crystal	space group	theory	free-carrier plasma energy [eV]
ThMn4Al8	I4/mmm, No. 139	r2SCAN, from the optical spectrum	2.50
Sc6MgNi2	Immm, No. 71	r2SCAN, from the optical spectrum	1.50
Sr2Zn7Al	P-4m2	r2SCAN, from the optical spectrum	5.66
Ca2Pd2Bi	Immm, No. 71	r2SCAN, from the optical spectrum	3.76
Co3Ni	Pm-3m	r2SCAN, from the optical spectrum	7.22
Ca5Cd2	Ibam, No. 72	r2SCAN, from the optical spectrum	2.62
NbMo5	Cmmm, No. 65	r2SCAN, from the optical spectrum	7.53
Fe5Ni	Cmmm, No. 65	r2SCAN, from the optical spectrum	6.42